First-principles data

[HSE06 on r2SCAN geometries] melt-quenched amorphous InGaZnO4 (quench rate 270 K/ps), Zn atom (bonded to 4 O; 3.96 Å from the defect) at interstitial H (charge +1; as a hydroxyl; nearest metals Ga at 2.5 Å, Zn at 2.5 Å, Ga at 2.7 Å, Ga at 3.4 Å and In at 3.4 Å) (remark: such values missed their lab check; a learned potential made the glass): ⁶⁷Zn NQCC (C_Q) = -17.9 MHz